Calculated properties

* β-gallium sesquioxide [C2/m], point defect Si_O, three-coordinate oxygen site bonded to two tetrahedral gallium atoms, charge-neutral, silicon displaced from the site on relaxation: GGA-PBEsol distance from Si to O (the nearest O among the neighbors of Si and of its starting site) 1.80 Å, stretching force constant between Si and O (the nearest O among the neighbors of Si and of its starting site) 10.4 eV/Å², distance from Si to Ga (the 3 nearest Ga among the neighbors of Si and of its starting site) 2.23 Å, stretching force constant between Si and Ga (the 3 nearest Ga among the neighbors of Si and of its starting site) 13.8 eV/Å²
* m-zirconium(IV) oxide, point defect Si_Zr, neutral charge state, relaxed off-site Si configuration: GGA-PBEsol distance from Si to O (the nearest O among the neighbors of Si and of its starting site) 1.66 Å, stretching force constant between Si and O (the nearest O among the neighbors of Si and of its starting site) 18.3 eV/Å², distance from Si to O (the 2nd nearest O among the neighbors of Si and of its starting site) 1.67 Å, stretching force constant between Si and O (the 2nd nearest O among the neighbors of Si and of its starting site) 16.7 eV/Å², distance from Si to O (the 3rd nearest O among the neighbors of Si and of its starting site) 1.71 Å, stretching force constant between Si and O (the 3rd nearest O among the neighbors of Si and of its starting site) 12.0 eV/Å²